Simulation summary

Task: estimate the r2SCAN result for La4Y3 (space group I4/mmm).
Answer: width of hyperbolic range 0.00 eV and mean interband ε2 from 800 to 2500 nm 36

Task: estimate the r2SCAN result for Zn₂CuPt₃Mg₃ (space group No. 189).
Answer: width of hyperbolic range 0.00 eV and mean interband ε2 from 800 to 2500 nm 33

Q: What does r2SCAN give for Ag5ZnGa2 (space group Pbam)?
A: The width of hyperbolic range is 0.00 eV and the mean interband ε2 from 800 to 2500 nm is 34.

Q: What does r2SCAN give for Au₄AgMg₅ (space group No. 123)?
A: The width of hyperbolic range is 0.00 eV and the mean interband ε2 from 800 to 2500 nm is 24.

Task: estimate the r2SCAN result for Mo₄V₅Ti (space group No. 123).
Answer: width of hyperbolic range 0.00 eV and mean interband ε2 from 800 to 2500 nm 56

Q: What does r2SCAN give for Ca2Au3Zn2 (space group C2/m)?
A: The width of hyperbolic range is 0.00 eV and the mean interband ε2 from 800 to 2500 nm is 35.

Task: estimate the r2SCAN result for Zr₃MgN (space group No. 63).
Answer: width of hyperbolic range 0.00 eV and mean interband ε2 from 800 to 2500 nm 28

Q: What does r2SCAN give for SnPdCu₂ (space group No. 59)?
A: The width of hyperbolic range is 0.00 eV and the mean interband ε2 from 800 to 2500 nm is 22.

Q: What does r2SCAN give for GaLaSi (space group No. 51)?
A: The width of hyperbolic range is 0.00 eV and the mean interband ε2 from 800 to 2500 nm is 35.

Q: What does r2SCAN give for Pt₆Ca₂BP (space group No. 59)?
A: The width of hyperbolic range is 0.00 eV and the mean interband ε2 from 800 to 2500 nm is 40.

Task: estimate the r2SCAN result for ordered MgIn₀.₅Al₀.₅ (space group No. 123).
Answer: width of hyperbolic range 0.00 eV and mean interband ε2 from 800 to 2500 nm 22

Task: estimate the r2SCAN result for BaCuMgSe3 (space group Cmcm).
Answer: width of hyperbolic range 0.00 eV and mean interband ε2 from 800 to 2500 nm 7.1

Task: estimate the r2SCAN result for Ga₉Cu₂Mg₃ (space group No. 71).
Answer: width of hyperbolic range 0.00 eV and mean interband ε2 from 800 to 2500 nm 59

Q: What does r2SCAN give for PdNiTe₃ (space group No. 36)?
A: The width of hyperbolic range is 0.00 eV and the mean interband ε2 from 800 to 2500 nm is 49.

Q: What does r2SCAN give for SnNi₉Ge₂ (space group No. 123)?
A: The width of hyperbolic range is 0.00 eV and the mean interband ε2 from 800 to 2500 nm is 63.

Q: What does r2SCAN give for Al₃Au₄Ca₂Ge (space group No. 115)?
A: The width of hyperbolic range is 0.00 eV and the mean interband ε2 from 800 to 2500 nm is 47.

Task: estimate the r2SCAN result for Ga₄ZnPt₂ (space group No. 166).
Answer: width of hyperbolic range 0.00 eV and mean interband ε2 from 800 to 2500 nm 42

Task: estimate the r2SCAN+rVV10 result for Ga₂Ba₂As₂P (space group No. 12).
Answer: width of hyperbolic range 0.81 eV and mean interband ε2 from 800 to 2500 nm 4.6

Task: estimate the r2SCAN result for ZnNiMg₄ (space group No. 140).
Answer: width of hyperbolic range 0.00 eV and mean interband ε2 from 800 to 2500 nm 43

Task: estimate the r2SCAN result for Zn₂Ag₄Ba (space group No. 139).
Answer: width of hyperbolic range 0.00 eV and mean interband ε2 from 800 to 2500 nm 41

Task: estimate the r2SCAN result for Ag₄Mg₈Y (space group No. 139).
Answer: width of hyperbolic range 0.00 eV and mean interband ε2 from 800 to 2500 nm 43

Task: estimate the r2SCAN result for Cu₂Mg₃ (space group No. 148).
Answer: width of hyperbolic range 0.00 eV and mean interband ε2 from 800 to 2500 nm 67

Task: estimate the r2SCAN result for Zr2CrCo3 (space group R-3m).
Answer: width of hyperbolic range 0.00 eV and mean interband ε2 from 800 to 2500 nm 48

Task: estimate the r2SCAN result for YGeS (space group P4/nmm).
Answer: width of hyperbolic range 0.85 eV and mean interband ε2 from 800 to 2500 nm 5.9

Task: estimate the r2SCAN result for Ga₂La₅ (space group No. 72).
Answer: width of hyperbolic range 0.00 eV and mean interband ε2 from 800 to 2500 nm 49

Task: estimate the r2SCAN result for In₂Au₂Ag₃ (space group No. 12).
Answer: width of hyperbolic range 0.00 eV and mean interband ε2 from 800 to 2500 nm 39

Task: estimate the r2SCAN result for Ga₂Pt₂ScLa (space group No. 164).
Answer: width of hyperbolic range 0.00 eV and mean interband ε2 from 800 to 2500 nm 31

Q: What does r2SCAN give for InAu₅Sc₆ (space group No. 71)?
A: The width of hyperbolic range is 0.00 eV and the mean interband ε2 from 800 to 2500 nm is 22.

Q: What does r2SCAN give for RhRuY₂ (space group No. 123)?
A: The width of hyperbolic range is 0.00 eV and the mean interband ε2 from 800 to 2500 nm is 26.

Task: estimate the r2SCAN result for Nb₃C₂P (space group No. 194).
Answer: width of hyperbolic range 0.00 eV and mean interband ε2 from 800 to 2500 nm 53

Task: estimate the r2SCAN result for CuSr₂AsN (space group No. 11).
Answer: width of hyperbolic range 0.27 eV and mean interband ε2 from 800 to 2500 nm 6.4

Q: What does r2SCAN give for Zn₂Cu₄Sc₃ (space group No. 12)?
A: The width of hyperbolic range is 0.00 eV and the mean interband ε2 from 800 to 2500 nm is 50.